First-principles data

reactant complex of the gas-phase ligand exchange Ru(Me-amd)2(CO)2 + SiH2I2 → Ru(Me-amd)I(CO)2 + SiH2IN(C(CH3)(NCH3))(CH3), singlet; Me-amd: N,N'-dimethylacetamidinate / ωB97X-D3(BJ) / Ru-N distance (bond that the reaction breaks) 2.15 Å / Ru-N Mayer bond order (bond that the reaction breaks) 0.35 / Si-I distance (bond that the reaction breaks) 2.66 Å / Si-I Mayer bond order (bond that the reaction breaks) 0.88 / Ru-I distance (bond that the reaction forms) 3.83 Å / Ru-I Mayer bond order (bond that the reaction forms) 0.07